## bare (0001) face of ruthenium, reaction [C6H17N2Si]* + Ru(acac)2(CO)2 → [C6H17N2Si]Ru(acac)2(CO)* + CO (Ru(acac)2(CO)2 = bis(acetylacetonato)dicarbonylruthenium) at a full inhibitor layer of bis(dimethylamino)dimethylsilane (bound by SiMe2(NMe2)2 → SiC6H17N2* + ½ H2; 1.9 per nm²), 1.57 nm² cell, gas at 10 Pa
transition-state theory on optB88-vdW//r2SCAN+rVV10 results
remark: not checked against measurements; from a constrained structure, not a true saddle; with estimated vibrations
log10 of the net rate per site in s⁻¹ at 150 °C, ignoring competing reactions: -15.7
log10 of the net rate per site in s⁻¹ at 250 °C, ignoring competing reactions: -13.4
log10 of the net rate per site in s⁻¹ at 350 °C, ignoring competing reactions: -11.8

## amorphous Al2O3 with 7.2 OH per nm², reaction O-H* + MoCl5 → O-MoCl4* + HCl at a full inhibitor layer of benzoic acid (bound by PhCOOH + OH* → C7H5O2* + H2O; 4.5 per nm²), less one molecule per cell,, 1.11 nm² cell, gas at 10 Pa
transition-state theory on optB88-vdW//r2SCAN+rVV10 results
remark: not checked against measurements; an unconfirmed saddle; one patch of a glass that a learned potential made; other bonds change too; the slab has a lower form; with estimated vibrations
log10 of the net rate per site in s⁻¹ at 250 °C, ignoring competing reactions: 1.1
log10 of the net rate per site in s⁻¹ at 400 °C, ignoring competing reactions: 0.5
log10 of the net rate per site in s⁻¹ at 550 °C, ignoring competing reactions: 0.2